{"compound": "Ni2AgSn", "space_group": "No. 216", "method": "GGA-PBE", "D(E) averaged from about 0.2 eV below to about 0.2 eV above EF [states/eV per atom]": 0.630, "⟨vF⟩ [10⁵ m/s]": 5.640}
{"compound": "AgCd2AlS4", "space_group": "Pmn21", "method": "GGA-PBEsol", "hole effective mass (harmonic mean over directions) [m_e]": 0.544}
{"compound": "Sr2PbSnO6", "space_group": "No. 87", "method": "GGA-PBEsol", "effective mass of electrons [m_e]": 0.26}
{"compound": "TaVNb2O10", "space_group": "Cm", "system": "at 10 GPa", "method": "GGA-PBEsol", "hole effective mass (harmonic mean over directions) [m_e]": 1.752}
{"compound": "CdZn2Te3", "space_group": "No. 156", "method": "SevenNet-l3i5 (machine-learned potential)", "bulk modulus B0 [GPa]": 40}
{"compound": "diantimony tritelluride", "space_group": "No. 166", "system": "(0001) plane strained biaxially by -4.5%", "method": "MACE-MPA-0+D3(BJ) (machine-learned potential)", "E(ε) − E(0) [meV atom⁻¹]": 22.16, "average of the two in-plane principal stresses (tension taken as positive) [GPa]": -2.636}
{"compound": "Sr2F3Cl", "space_group": "No. 160", "method": "GGA-PBEsol", "ε(0)": 6.7}
{"compound": "Mn5CdSe", "space_group": "No. 123", "method": "WC", "D(E) averaged from about 0.4 eV below to about 0.4 eV above EF [states/eV per atom]": 0.801, "maximum local spin moment [μB]": 3.054}
{"compound": "Zr2HfSiO8", "space_group": "No. 65", "method": "LAK", "calculated bandgap energy [eV]": 3.10}
{"compound": "zircon-type BTaO4", "method": "r²SCAN", "calculated bandgap energy [eV]": 4.05}
{"compound": "MnCuTi2O6", "space_group": "No. 146", "method": "DFT-LDA", "net magnetic moment μ [μB/atom]": 0.40}
{"compound": "InCu7O4", "space_group": "P2/m", "system": "+3% uniaxial strain along [001]", "method": "GGA-PBE", "a [Å]": 4.339, "unit-cell parameter b [Å]": 5.880, "c-axis lattice parameter [Å]": 7.039, "crystal density [g/cc]": 5.861, "mean nearest-neighbor separation [Å]": 1.925, "minimum distance from In to its nearest neighbors [Å]": 2.515}
{"compound": "Hf3Zn", "space_group": "No. 25", "method": "GGA-PBE", "formation enthalpy [eV/atom]": 0.03}
{"compound": "TiWTaC3", "space_group": "No. 156", "system": "under biaxial strain of -1.5% in the (0001) plane, other dimensions fixed", "method": "GGA-PBEsol", "D(E) averaged from about 0.2 eV below to about 0.2 eV above EF [states/eV per atom]": 0.334, "E(ε) − E(0) [meV atom⁻¹]": 11.69, "average of the two in-plane principal stresses (tension taken as positive) [GPa]": -12.31}
{"compound": "Pb2ZrTiO6", "space_group": "Amm2", "system": "+2% uniaxial strain along [010], other dimensions held", "method": "DFT-LDA", "remark": "doubtful", "hole effective mass (harmonic mean over directions) [m_e]": 0.606}
{"compound": "LiPtGa2", "space_group": "No. 225", "method": "GGA-PBEsol", "D(E) averaged from about 0.2 eV below to about 0.2 eV above EF [states/eV per atom]": 0.225, "⟨vF⟩ [10⁵ m/s]": 10.81, "arithmetic mean of the Voigt and Reuss shear moduli [GPa]": 38.03, "E_VRH [GPa]": 103.1, "second-order elastic constant C11 [GPa]": 138.5, "second-order elastic constant C12 [GPa]": 109.9}